Computed values

[G0W0@ωB97X-D3(BJ)//ωB97X-D3(BJ)] gaseous FeOBr2, name: dibromooxoiron (remark: not checked against measurements): BE of occupied level 19 (levels counted from the highest, degeneracies grouped) = 15.7 eV, BE of occupied level 20 (levels counted from the highest, degeneracies grouped) = 16.3 eV, BE of occupied level 21 (levels counted from the highest, degeneracies grouped) = 24.3 eV, BE of occupied level 22 (levels counted from the highest, degeneracies grouped) = 28.8 eV, BE of occupied level 23 (levels counted from the highest, degeneracies grouped) = 29.9 eV